[r²SCAN ΔSCF] β-Ga2O3 (space group C2/m), Li on Ga's site next to a vacancy of O, charge -2, on the O site with 3 Ga at 1.84 to 1.94 Å and the Ga site with 6 O at 1.94 to 2.07 Å, atom: Li with 5 O at 1.95 to 2.22 Å, part of the defect (remark: such values missed their lab check, which had only other elements): Li 1s binding energy minus that of lithium substituting for gallium in charge state -2 = 0.33 eV, Li 1s BE shift due to initial-state effects, relative to the Li-on-Ga defect at q = -2 = 0.42 eV, core-hole screening contribution to the Li 1s binding-energy shift with respect to substitutional Li_Ga with charge -2 = -0.09 eV
[r²SCAN ΔSCF] monoclinic HfO2, Lu–Li defect pair (Lu(Hf)–Li(i)), charge 0, atom: Li with 5 O at 1.81 to 2.19 Å, 2 Hf at 2.44 to 2.83 Å and 1 Lu at 2.59 Å, part of the defect (remark: such values missed their lab check, which had only other elements): Li 1s binding energy minus that of lithium substituting for hafnium in charge state -3 = 1.00 eV, Li 1s BE shift due to initial-state effects, relative to the Li-on-Hf defect at q = -3 = 1.70 eV, core-hole screening contribution to the Li 1s binding-energy shift with respect to substitutional Li_Hf with charge -3 = -0.70 eV